HfTiSi2 [Pmc21], neutral H interstitial, 32-atom cell by PBEsol → average DOS within approximately ±0.4 eV of the Fermi level 0.346 states/eV per atom
Ga₂InSb₃ [P3m1, #156], (112̄0) facet, d_slab = 6.6 Å by PBEsol → electron affinity 4.61 eV
aluminium nitride, two-dimensional crystal by HSE06 → electron affinity 2.08 eV
Au₃PS₃ [R3c, #161] by PBEsol (remark: doubtful) → electron band mass 0.37 m_e
Nb₂AlC MAX phase [P6₃/mmc, #194], neutral Al vacancy (VAl), 32 atoms per supercell by PBE → average DOS within approximately ±0.4 eV of the Fermi level 0.471 states/eV per atom
NaSnP [P6₃mc, #186], (112̄0) facet, d_slab = 3.9 Å by TPSS → calculated direct gap Eg,dir 0.911 eV
ordered Cd₀.₅Hg₀.₅Se [P3m1, #156] by AM05 (remark: doubtful: it includes the strain energy of another functional's geometry) → formation energy from the elements -0.40 eV per atom
MgCuO₂ [I4₁/amd, #141] by LDA → cell volume per atom 9.1 A^3/atom
geversite (platinum diantimonide), (111) facet, d_slab = 11.2 Å by LDA (remark: doubtful: it includes the strain energy of another functional's geometry) → surface energy σ 1.24 J m-2
CdSnAsP [Cc, #9] by PBEsol → GH 26.53 GPa, Young's modulus (Voigt–Reuss–Hill average) 69.22 GPa, largest normal-mode wavenumber at the simulation cell's Brillouin-zone center 323.6 1/cm, VRH Poisson's ratio 0.305, polycrystalline longitudinal sound velocity 4.226 km s⁻¹, S-wave velocity of the polycrystalline material 2.239 km s⁻¹
ordered CuGa₀.₅Al₀.₅O₂ [P3̄m1, #164], (101̄0) facet, d_slab = 5.0 Å by MACE-MPA-0 (machine-learned potential) → surface energy σ 0.71 J m-2
trititanium aluminide [P6₃/mmc, #194], Ta-for-Ti substitution (TaTi), (0001)-oriented, in-plane biaxial strain of -2.25%, 1 of 18 sites doped by LDA (remark: doubtful: it includes the strain energy of another functional's geometry) → energy of substitution 0.20 eV
Ga₃PAsSb [P3m1, #156], (112̄0) facet, d_slab = 8.1 Å by PBEsol → calculated energy gap 0.80 eV
ZrTaCN [P3m1, #156], (112̄0) facet, d_slab = 9.4 Å by rev-vdW-DF2 (remark: doubtful: it includes the strain energy of another functional's geometry) → surface energy σ 3.26 J m-2
TiPdZn₂ [P4/mmm, #123] by PBE → average DOS within approximately ±0.2 eV of the Fermi level 0.804 states/eV per atom, average Fermi velocity 3.410 10⁵ m/s
SnGeSiN₄ [P2₁/m, #11] by r²SCAN+rVV10 → calculated largest energy gap near the Fermi level 2.215 eV, calculated energy gap between occupied and unoccupied states 2.215 eV